Simulation summary

| Crystal | Space group | System | Method | Remark | Result | experimental value |
|---|---|---|---|---|---|---|
| Sb2S2Se | #166 | - | PET-MAD-S 1.6+D3(BJ) (machine-learned potential) | - | formation enthalpy -0.29 eV atom⁻¹ | - |
| Zn2GdSiGe | #107 | - | GGA-PBEsol | - | theoretical density 7.302 g/cc; average nearest-neighbor distance 2.587 angstrom | - |
| Au3Cu5Co2Fe2 | #8 | -0.5% biaxial strain in the (001) plane | GGA-PBEsol | - | average volume per atom 12.7 Å³ per atom | - |
| InKP2S7 | #5 | at 1 GPa | GW (G0W0@r2SCAN) | - | theoretical E_g 3.68 eV | - |
| Pd3Sc4 | #166 | - | SOGGA11 | - | mean density of states in a window of roughly ±0.2 eV centred on E_F 0.772 states/eV per atom | - |
| CH7Ga3O | P-1 | - | MGGAC | doubtful | conduction-band effective mass 1.35 m_e | - |
| ordered Ge0.5Si0.5O2 | #20 | +1.5% biaxial strain in the (010) plane, other dimensions held | GGA-PBEsol | without LO-TO splitting | highest-frequency Γ mode without LO–TO splitting 1100 cm-1 | - |
| gamma-iron disilicide | - | - | r²SCAN | - | formation enthalpy -0.07 eV atom⁻¹ | FeSi2 (Cmce): formation enthalpy -81.9 kJ/mol |